First-principles data

A free-standing wire, 1.52 nm across and running along [110], of RhAl (Pm-3m, cubic) (58-atom Al29Rh29 repeat unit) was studied in RPBE on rescaled r²SCAN geometries (remark: its moments gain little, and may vanish with more k-points), where its Fermi-level DOS per atom equals 0.386 states/(eV atom). Within r²SCAN, a free-standing 1.04 nm thick (100) film of RuAl (Pm-3m) (7 atomic layers, both faces Al-terminated, with 5.6 H atoms/nm² adsorbed in an ordered layer on the top face) is found to have a density of states at the Fermi energy per conductor atom of 0.600 states/(eV atom). Randomly located hydrogen interstitial defects (H_i) in CuAl2 (I4/mcm, tetragonal) (concentration of 2.9 per 100 host sites) was studied in r²SCAN on PBEsol geometries, where its Fermi-level DOS per atom equals 0.30 states/(eV atom). A freestanding 0.67 nm (112) film of TaAs (I41md, tetragonal) (Ta-terminated upper face, dissimilar lower face, 6 atomic layers) was studied in r²SCAN (remark: magnetic here, unlike the bulk, perhaps spuriously; functionals differ widely on its moments), where its Fermi-level DOS per atom equals 0.410 states/(eV atom).